Computed values

orthorhombic Ca2 Gd1 Ir1 (Cmcm) was studied in SevenNet-0 (machine-learned potential), where its formation energy equals -0.39 eV per atom.
Within PET-OMat-S (machine-learned potential), orthorhombic Fe1 Pd1 Sb2 Sr1 (F222) is found to have a formation energy of -0.45 eV per atom.
Within PET-OMat-S (machine-learned potential), Ba2SnBi2 (Cmc21) is found to have a formation energy of -0.67 eV per atom.
Within TM, Mg6TiSe8 (Fm-3m) is found to have a formation energy of -1.25 eV per atom.
Within MACE-MPA-0 (machine-learned potential), monoclinic C3 Hf2 W2 (C2/m) is found to have a formation energy of -0.58 eV per atom.
monoclinic Al4 S2 Se3 (C2/m) was studied in PET-OMat-S (machine-learned potential), where its formation energy equals -0.71 eV per atom.
Within DFT (r2SCAN), monoclinic Al2 Ga1 In3 P1 Sb5 (Cm) is found to have a formation energy of -0.27 eV per atom.
Within hybrid DFT (HSE06), monoclinic Ag4 Al1 Ga3 S8 (C2) is found to have a formation energy of -0.69 eV per atom.
tetragonal Cu1 Pd1 Zr2 (P4/mmm) was studied in MS-PBEl, where its formation energy equals -0.41 eV per atom.
orthorhombic Hf1 Ir1 Ni1 (Cmcm) was studied in r2SCAN+rVV10, where its formation energy equals -0.69 eV per atom.
Within vdW-DF-cx, Cd2Pb (Fm-3m) is found to have a formation energy of 0.26 eV per atom.
Within optB88-vdW, Ag4Au5Zn (P2/m) (remark: doubtful: it includes the strain energy of another functional's geometry) is found to have a formation energy of -0.08 eV per atom.
LaAlSiO5 (C2/c) was studied in MACE-MPA-0 (machine-learned potential), where its formation energy equals -3.30 eV per atom.
Within TM, KHCl2 (I4/mcm) (remark: doubtful: it includes the strain energy of another functional's geometry) is found to have a formation energy of -1.32 eV per atom.
Within MS1, trigonal Hf2 S2 Se4 V1 (P3m1) (remark: doubtful: it includes the strain energy of another functional's geometry) is found to have a formation energy of -1.17 eV per atom.
Within MACE-MPA-0 (machine-learned potential), orthorhombic Cr3 Mn2 Ru1 V2 (Pmmm) is found to have a formation energy of -0.04 eV per atom.